| Formula | Symmetry | Case | Theory | Remark | Electron effective mass [m_e] |
|---|---|---|---|---|---|
| tetragonal AsO₈VY₂ | I-4m2 | - | GGA-PBEsol | - | 2.13 |
| berndtite (S₂Sn) | P-3m1 | free-standing 2D crystal, 2 layers | r2SCAN+rVV10 | - | 0.39 |
| triclinic ordered BaSe₀.₅S₁.₅ | P1 | - | TASK | doubtful | 0.27 |
| Al3AsSb2 | P63mc | - | HSE06 hybrid DFT | - | 0.14 |
| trigonal F₂MnO₆S₂ | P-3 | free-standing 2D crystal, 1 layer | r2SCAN+D3(BJ) | doubtful | 8.13 |
| monoclinic Ag₃Na₉O₁₆Sb₄ | P2 | - | GGA-PBEsol | - | 0.43 |
| Mg2Zn3Se4Te | R3m | - | HSEsol+SOC | - | 0.14 |
| BiSF | Pnma | sheet, 1 layer | rVV10 | - | 0.33 |
| trigonal ordered Cs₀.₅Na₂.₅Bi | P3m1 | - | mTASK | - | 0.21 |
| monoclinic Br₄MgPb | P2/m | - | r2SCAN+rVV10 | doubtful | 0.58 |
| rhombohedral ClSbSe | R-3m | - | r2SCAN+D3(BJ) | - | 0.26 |
| monoclinic CaCuLaTe₃ | P2₁/m | - | TM | - | 0.46 |
| tetragonal ordered Al₂SiSe₀.₅S₀.₅ | I-4 | - | HSE12 | - | 0.38 |
| tetragonal BaBiLi | P4/nmm | - | TASK | doubtful | 0.23 |
| monoclinic GaIn₅S₃Se₃ | Cm | free-standing 2D crystal, 1 layer | r2SCAN+D3(BJ) | - | 0.24 |
| cubic AlFeRuTa | F-43m | - | HSE06 hybrid DFT | - | 0.24 |